{"formula": "amorphous GeS2", "case": "reaction S-S + H2O → S-OH + H-S of one molecule with one S-S bond, at one 2.06 Å bond picked as typical, with the attacked S bonded to 1 S and 1 Ge, and the leaving S to 1 S and 1 Ge at an angle of 102° to the bond, at the transition state", "xc": "r²SCAN+rVV10", "remark": "a learned potential made the glass; the highest of 2 saddles", "partial charge of the attacked sulfur from Bader analysis [e]": 0.27, "Bader effective charge of the departing S atom [e]": -0.14, "QTAIM charge of the molecule's O atom [e]": -1.11, "QTAIM charge of the transferred H atom [e]": 0.06}
{"formula": "incoming Cl atom adsorbed on Rh(211) with 5.6 Cl per nm² already on the surface", "case": "A = 1.07 nm²", "xc": "RPBE//rev-vdW-DF2", "remark": "the same calculation in rev-vdW-DF2 missed its lab check on clean surfaces", "binding energy to the surface (negative if bound) [eV]": -2.14, "change in adsorption energy relative to the clean surface (positive = weaker binding) [eV]": 1.26}
{"formula": "amorphous InGaZnO4 cooled from the melt at 3 K/ps", "case": "O atom (bonded to 2 In and 2 Ga at 1.83 to 2.39 Å), quenched sample no. 6, free of defects", "xc": "HSE06 on r²SCAN geometries", "remark": "such values missed their lab check; a learned potential made the glass", "¹⁷O C_Q [MHz]": -3.37}
{"formula": "defect complex of an oxygen vacancy and an added hydrogen atom near the a-HfO2/a-Al2O3 heterointerface", "case": "0.9 Å into the a-HfO2 from interface 1", "xc": "HISS", "remark": "one site in one model; shallow levels aren't counted; the passivant doesn't stay bonded at the defect; includes a wider rearrangement of the stack; its depth differs with its charge", "stable charge state at the a-HfO2 VBM [e]": 3, "stable charge q with the Fermi energy at the amorphous HfO2 conduction-band edge [e]": -1}